First-principles data

When Li6FeBr8 in I4/mmm, no. 139 is calculated with r²SCAN+U, the mean atomic volume is 21.9 Å3/atom.

When In3Ga4 in I4/mmm, no. 139 is calculated with DFT-r2SCAN, the mean atomic volume is 21.6 Å3/atom.

We ran DFT-r2SCAN on YScNi2 in P4/mmm, no. 123 and found that its mean atomic volume is 17.3 Å3/atom.

When ScZr4Ti in P-1, no. 2 is calculated with DFT-r2SCAN, the mean atomic volume is 22.6 Å3/atom.

We ran r²SCAN+rVV10 on LiCa2ScTe4 in P2/m, no. 10 and found that its mean atomic volume is 28.6 Å3/atom.

When CuMnS2 in P-4m2, no. 115 is calculated with DFT-r2SCAN, the mean atomic volume is 18.9 Å3/atom.

When Sr3RhZn in Pmmn is calculated with DFT-r2SCAN, the mean atomic volume is 33.0 Å3/atom.

When Ba2PaWO6 in Fm-3m, no. 225 is calculated with r²SCAN+U, the mean atomic volume is 15.7 Å3/atom.